DFT results

| compound | space group | system | theory | result |
|---|---|---|---|---|
| Mo<sub>3</sub>SnS<sub>7</sub>Te | P3m1 | - | LDA (VWN) | theoretical E<sub>g</sub> 0.00 eV |
| YHf2N3 | P-3m1 | +1% uniaxial strain along [0001] | LDA | D(E) averaged from about 0.2 eV below to about 0.2 eV above E<sub>F</sub> 0.256 states/eV per atom |